DFT results

Crystal, Space group, Case, Theory, Remark, Result
Mg₃In₂Ga(010) slab, Cmmm, 20.4 Å film, r2SCAN+SOC, doubtful: it includes the strain energy of another functional's geometry, E_surf 0.7 J/m2
MgScNO, P4/mmm, "cadmium substitutional on scandium (CdSc), 1 in 8", DFT-r2SCAN, -, substitution energy 6.7 eV
Zr₈C₄N, R3̄m, -, DFT-HSE06, -, V/N 16 Å^3/atom
Sc3RhPt3, R-3, -, DFT-r2SCAN, -, "near-Fermi-level density of states (DOS, window half-width ≈ 0.4 eV) 0.458 states/eV per atom"
BaNi₂Si(101̄0) slab, P6₃/mmc, 13.9 Å film, DFT-PBEsol, -, E_vac − E_F 3.0 eV
LaYRu₂Si₂, P4mm, "gadolinium substitutional on yttrium (GdY), 1 in 4", rMS-RPBEl, -, "near-Fermi-level density of states (DOS, window half-width ≈ 0.4 eV) 0.631 states/eV per atom; degree of spin polarisation around E_F -0.49 %; M_tot per cell 7.704 μB; maximum spin magnetic moment on a single atom 6.929 μB"
Ti4Mo3, Cm, "(010) surface, 4.7 Å film", EAM (force field), -, E_surf 1.9 J/m2
Pb₄SnSTe₄, Cm, -, DFT-HSE06, -, calculated bandgap 0.8 eV
BiSb₂GaTe₆, Cm, -, BEEF-vdW, doubtful: it includes the strain energy of another functional's geometry, ΔH_f -0.1 eV/atom
GdPd₂Si₂, Fmmm, -, DFT-PBEsol, -, V/N 17 Å^3/atom
YScPt₂Ag₂, Pm, -, DFT-r2SCAN, -, crystal density 10.64 g/cm3; mean distance to the closest neighbouring atom 2.792 Å; mean Y–neighbor distance (11 nearest neighbors) 3.043 Å; mean Sc–neighbor distance (11 nearest neighbors) 3.033 Å
Sr₆GeN₂, C2/m, -, r2SCAN+D3(BJ), -, "near-Fermi-level density of states (DOS, window half-width ≈ 0.2 eV) 0.517 states/eV per atom"
PdHgRh2O6, Cmmm, "Cl substituting for O (2-fold site), 1 in 18", DFT-HSE06, -, "near-Fermi-level density of states (DOS, window half-width ≈ 0.4 eV) 0.277 states/eV per atom"
BaNiSe₂O₈, R3̄, "phosphorus substitutional on oxygen (PO) (3-fold site), 1 in 32", DD-RSH-CAM, -, calculated largest energy gap near the Fermi level 3.501 eV; calculated HOMO-LUMO gap 3.501 eV; M_tot per cell 7 μB; maximum spin magnetic moment on a single atom 1.866 μB
Zn3Mo2O9, P21/m, "Ga substituting for Zn (site 3 of 3), 1 in 6", DFT-HSE06, -, calculated largest energy gap near the Fermi level 3.273 eV; calculated HOMO-LUMO gap 0.448 eV; M_tot per cell 0.994 μB; maximum spin magnetic moment on a single atom 0.675 μB
In₂Ga₂S₃Se, R3m, "neutral indium vacancy (VIn) (site 2 of 2), 32-atom cell", r2SCAN+D3(BJ), "doubtful: the moment doesn't fit the electron count, so bands are partly filled on this k-mesh", M_tot per cell 0.783 μB; maximum spin magnetic moment on a single atom 0.191 μB